Computed values

amorphous In-Ga-Zn oxide (In:Ga:Zn = 5:1:3), O atom (bonded to 3 In and 1 Zn; 3.59 Å from the defect) at interstitial H (charge -1; as a hydroxyl; nearest metals In at 2.5 Å, In at 2.5 Å, Zn at 2.5 Å, In at 2.6 Å and In at 2.7 Å)
functional: HSE06 on r2SCAN geometries
remark: such values missed their lab check; a learned potential made the glass; it may ionize in a larger cell; metals trap two of the electrons, and in HSE06 such forms are almost never as stable as charge +1; includes a lasting rearrangement of the glass
quadrupole coupling C_Q of ¹⁷O: -2.58 MHz

N-substituted O site at the (011) twin boundary of monoclinic-phase HfO2, most stable site, charge -1, one solute atom per 1.13 nm²
functional: DFT (r2SCAN)
remark: no finite-size charge correction; the two grains differ in potential
shortest N-Hf distance from the solute: 2.08 Å
shortest N-O distance from the solute: 2.63 Å
Bader charge of the N solute: -1.76 e
Voronoi volume of the N solute: 12.0 Å³

clean (0001) surface of ruthenium, band of the rock of CH3 bonded to N (mixed with the antisymmetric N-C stretch of CH3 bonded to N; the 2nd highest in wavenumber of 4 such; 13 modes per cell) at the reacting site after the step Ta(NMe2)5 → Ta(NMe2)4* + NMe2*, 1.0 nm² cell
functional: r2SCAN+rVV10
remark: not checked against measurements; the product may have lower forms
infrared intensity (per cell, field normal to the surface): 1.8 km/mol

rutile GeO2:H (P42/mnm) with H_O on 1.04% of O sites, 7.5×10²⁰ cm⁻³, periodic array of neutral dopants, at the undoped r2SCAN lattice
functional: DFT (r2SCAN)
remark: not checked against measurements
change from spin-orbit coupling in the Fermi level's depth in the band (undoped host with as many electrons in rigid bands): 0.000 eV

Ti2AlN (P63/mmc), interstitial Ag
functional: optB86b-vdW on r2SCAN geometries
remark: not checked against measurements
solution energy (against bulk Ag): 2.41 eV

α-Al2O3 (R-3c), Ca on Al's site next to Ga on Al's site, charge 0, spin 1/2, about C1 symmetry, nucleus: Ca with 6 O at 2.08 to 2.32 Å, part of the defect, 4.13 Å from the atom with the most spin
functional: PBEsol on HSE06 geometries
remark: the isotropic part lacks core polarization
isotropic ⁴³Ca hyperfine coupling a: -3.54 MHz
axial ⁴³Ca hyperfine coupling b (A∥ = a + 2b): -3.77 MHz

C_O with added H near the a-HfO2/a-InGaZnO4 interface, 0.9 Å into the amorphous InGaZnO4 from interface 1
functional: TASK
remark: one site in one model; a metastable level in HSE06; the glass itself may hold the carrier; includes a wider rearrangement of the stack; the same calculation in HSE06 missed its lab check
transition level above valence band of amorphous InGaZnO4 (+2/+1): 2.11 eV
transition level above valence band of amorphous InGaZnO4 (0/-1): 2.08 eV

amorphous Ru65Ta35, melt-quenched
functional: DFT-PBEsol
remark: a learned potential made the glass
density: 14.2 g/cm³

reaction Cu(hfac)* → Cu(CF3C(O)CC(CF3)O)* + H* on Al/Cu-terminated η2-CuAl(001) (axes b < c < a), hfac: hexafluoroacetylacetonate
functional: optB88-vdW//rev-vdW-DF2
remark: the same calculation in rev-vdW-DF2 missed its lab check; the barrier may be too low, as DFT didn't follow the whole path; a much lower path may exist
activation barrier from the adsorbed reactant: 1.77 eV

BH3(a) → BH2(a) + H(a) on Rh(211) precovered with 1.7 hexafluoroacetylacetonato ligands/nm², 1.78 nm² cell, hfac: hexafluoroacetylacetonate
functional: RPBE//rev-vdW-DF2
remark: the layer has a lower arrangement that the search missed; the search may have missed a lower arrangement of the layer
activation barrier from the adsorbed reactant: 0.23 eV
reverse activation barrier from the separately adsorbed products: 0.42 eV

Al0.75Sc0.25N in the NaCl (B1) structure containing 8.33% magnesium and 8.33% hafnium on the metal sites, stress-free, one quasi-random Al28Sc12Hf4Mg4N48 cell
functional: DFT (LDA)
remark: not checked against measurements
lattice constant a: 4.208 Å

Zn at the coincidence interface of Mo(110) with TiN(001), substituting for Mo 3.2 Å from the interface plane, one solute atom per 0.84 nm², matched at 12:10 surface cells, rotated by 26.2°, TiN strained by -1.9% and -4.1%
functional: DFT (r2SCAN)
remark: not checked against measurements; an idealized interface, with no sites tried inside the TiN
segregation energy from a substitutional site in bulk Mo (negative if bound): -0.11 eV

Ge4SeS3 (P-1), point defect Si_Se, an ordered alloy
functional: DD-RSH-CAM
remark: a further charge may be stable
lowest stable charge: -2 e

borophosphosilicate glass with a 3:2:14 molar ratio of boron to phosphorus to silicon (model composition Si28B6P4O75), reaction P=O + HCl → P(Cl)-OH of one molecule with one P=O bond, at one 1.46 Å bond picked as typical, with the attacked P bonded to 4 O, and the double bond's O to 1 P
functional: r2SCAN+rVV10
remark: this method missed its lab check on reaction energies; the glass is a bond-switching model; the molecule splits at another bond first
free energy of reaction (each gas at 1 bar, 25 °C): 1.39 eV
free energy of reaction (each gas at 1 bar, 400 °C): 1.98 eV
free energy of reaction (each gas at 1 bar, 900 °C): 2.73 eV

amorphous Ga-Zn-O with Ga:Zn = 1:1, O atom (bonded to 1 Ga and 2 Zn at 1.79 to 1.97 Å), defect-free, quenched sample 6
functional: LAK on r2SCAN geometries
remark: such values missed their lab check; a learned potential made the glass
quadrupole coupling C_Q of ¹⁷O: 5.50 MHz

vacancy-compensated Ba-doped Hf0.5Zr0.5O2 (monoclinic, P21/c) with 6.25% Ba on cation sites and 3.12% vacancies on O sites, clamped to the polar phase's (001) plane at 0% biaxial strain, in its own lowest orientation, one quasi-random Hf15Zr15Ba2O62 cell
functional: r2SCAN+rVV10
effective coordination number of Ba: 5.9
mean bond length of Ba: 2.576 Å
effective coordination number of Hf: 6.6
mean bond length of Hf: 2.122 Å
effective coordination number of Zr: 6.5
mean bond length of Zr: 2.135 Å